DFT results

compound  space group  system  functional  remark  DOS near EF (about ±0.4 eV) [states/eV per atom]
PdTe2  Pnma, No. 62  Br dopant on a Te site (site 2 of 2), substitution level 1/16  HISS  -  0.337
WSi5C6  P2, No. 3  B dopant on a C site (next to 3 Si and 1 W), substitution level 1/12  r2SCAN+SOC  -  0.338
CaLaPt4Sn2  P-6m2, No. 187  Cd dopant on a Sn site, substitution level 1/8  HSE06  -  0.403
LaAg3Zn2  P6/mmm, No. 191  neutral interstitial La, 36-atom simulation cell  PBEsol  doubtful: a label or description may not fit the structure that was computed  0.489